Simulation summary

TiNbNi [Ima2]
functional: DFT-r2SCAN
calculated density: 7.336 g cm⁻³
average nearest-neighbor distance: 2.537 Å
cell parameter a: 4.857 Å
cell parameter along the b axis: 6.095 Å
length of lattice vector c: 6.100 Å
mean bond length between the Ti site and its 15 nearest neighbours: 2.953 Å

Ba3Pt2AuAs3 [R32]
functional: OFR2
remark: doubtful
mixing energy relative to BaAuAs and BaPtAs in the P-6m2 structure: -6.079 meV/atom

Zr3S2Se4 [R3], at 1 GPa
functional: B1WC
calculated VBM–CBM gap: 1.2 eV

LaZnAl [Imm2], -1% biaxial strain in the (001) plane
functional: DFT-r2SCAN
largest Zn–ligand distance in the first coordination shell: 2.920 Å
ε_zz (z normal to the (001) plane): 0.904 %

ZrNbCSn [P-3m1]
functional: DFT-HSE06
density of states N(E) averaged over approximately E_F ± 0.2 eV: 0.285 states/eV per atom

LaZr3 [P4/mmm]
functional: r²SCAN+SOC
ΔE_f: 0.1 eV atom⁻¹

In10PN [P2/m]
functional: DFT-PBEsol
average volume per atom: 23 Å³ per atom

Zr2Ta2Au [I4/mmm]
functional: rev-vdW-DF2
density of states N(E) averaged over approximately E_F ± 0.2 eV: 0.987 states/eV per atom

CdLuAsS [R3m]
functional: DFT-r2SCAN
directionally averaged hole effective mass (harmonic mean): 1.252 m₀

CoTiNi2N [P4/mmm]
functional: DFT-PBEsol
remark: doubtful
elastic stiffness coefficient c13: 183.2 GPa
elastic stiffness coefficient c33: 378.7 GPa
elastic stiffness coefficient c44: 18.49 GPa
highest Γ-point phonon frequency of the simulation cell: 647.7 cm^-1
maximum spin magnetic moment on a single atom: 0.778 Bohr magnetons
Poisson's ratio (Hill): 0.421

InBi [P4/nmm], +1.6% biaxial strain in the (001) plane
functional: DFT-PBEsol
calculated VBM–CBM gap: 0.0 eV

Cd3ZnTe4 [Pm]
functional: Stillinger-Weber (force field)
average volume per atom: 32 Å³ per atom